Q: What does DFT-HSE06 give for K$_2$CeBiS$_4$ in P2/m?
A: The calculated energy band gap is 2.75 eV.

Q: What does r²SCAN+rVV10 give for AgCuSn$_2$Te$_4$ in Fmm2?
A: The ratio of absorption cross-section to particle volume for a small sphere suspended in water at wavelengths of 400 to 700 nm is 12 μm²/μm³ and the ratio of absorption cross-section to particle volume for a small sphere suspended in water at wavelengths of 700 to 1350 nm is 5.0 μm²/μm³.

Task: estimate the DFT-r2SCAN result for V$_{12}$NiSn$_3$ in Pmmm.
Answer: total magnetic moment per atom 0.00 μB per atom

Task: estimate the r²SCAN+rVV10 result for La8AsSe3S4 in R-3m.
Answer: interband contribution to ε$_2$ at 3 eV 3.8 and interband contribution to ε$_2$ at 5 eV 5.3

Task: estimate the DFT-r2SCAN result for CaMgGa$_6$ in Pmm2.
Answer: ρλ along the worst axis 27.5 ×10⁻¹⁶ Ω m²

Q: What does DFT-r2SCAN give for Zr$_2$MnPd$_9$ in P4/mmm?
A: The Zr–Pd nearest-neighbor distance is 2.77 Å, the Mn–Pd nearest-neighbor distance is 2.79 Å and the Pd–Pd nearest-neighbor distance is 2.79 Å.

Task: estimate the r²SCAN shifted to the HSE06 gap result for popovite (Cu$_5$O$_2$(AsO$_4$)$_2$).
Answer: threshold energy for direct absorption of 1 per micrometer 3.30 eV, calculated absorption threshold measured from the band-gap energy 0.22 eV, threshold energy for direct absorption of 10 per micrometer 3.38 eV, absorption coefficient at 589 nm from direct transitions 0.00 per μm and limiting efficiency of a 0.5-micrometre-thick solar cell based on the direct absorption spectrum 2.1 %

Q: What does DFT-r2SCAN give for SrAg2GeO4 in I222?
A: The electron effective mass m* is 0.33 mₑ.

Task: estimate the DFT-r2SCAN result for silver zirconium phosphate (AgZr$_2$(PO$_4$)$_3$) in R$\bar{3}$c.
Answer: modulus of rigidity 45.2 GPa, tensile modulus 120 GPa, Poisson's ratio 0.33, density 3.68 g cm⁻³, hydrostatic bulk modulus 117 GPa and universal anisotropy index A^U 0.30

Task: estimate the DFT-HSE06 result for SrRhF$_5$ in P2$_1$/c.
Answer: calculated lowest direct bandgap 3.81 eV and calculated E$_g$^SOC 3.75 eV

Task: estimate the DFT-r2SCAN result for Sc$_2$Pd$_9$Bi in P4/mmm.
Answer: bismuth 6p occupation number per atom 2.9 and occupied Bi 6p band center relative to the Fermi level -4.70 eV

Task: estimate the DFT-r2SCAN result for Hf$_3$Pd$_4$Bi$_2$Sb$_2$ in I$\bar{4}$2m.
Answer: bismuth 6p occupation number per atom 3.6, occupied Bi 6p band centre relative to the VBM -2.77 eV, antimony 5s occupation number per atom 1.5, occupied Sb 5s band centre relative to the VBM -10.04 eV, antimony 5p occupation number per atom 3.6 and occupied Sb 5p band centre relative to the VBM -3.41 eV

Task: estimate the DFT-r2SCAN result for Sc$_3$PtAuIn$_3$ in P$\bar{6}$.
Answer: indium 5s occupation number per atom 1.2, occupied In 5s band center relative to the Fermi level -5.86 eV, indium 5p occupation number per atom 2.4 and occupied In 5p band center relative to the Fermi level -2.83 eV

Q: What does DFT-r2SCAN give for Au$_{13}$Ga$_2$ in P$\bar{1}$?
A: The Bader partial charge averaged over Au sites is -0.12 e and the Bader partial charge averaged over Ga sites is 0.81 e.

Q: What does r²SCAN+U shifted to the HSE06 gap give for Y$_2$CrVO$_8$ in F222?
A: The zero-frequency electronic refractive index is 2.02, the high-frequency relative permittivity is 4.09, the refractive index at 589 nm is 2.10, the birefringence Δn at long wavelengths is 0.183, the optical birefringence at 589 nm is 0.218 and the threshold energy for direct absorption of 1 per micrometer is 2.47 eV.

Task: estimate the r²SCAN+rVV10 result for Rb4Ce3UTe8 in R-3m.
Answer: total magnetic moment per atom 0.38 μB per atom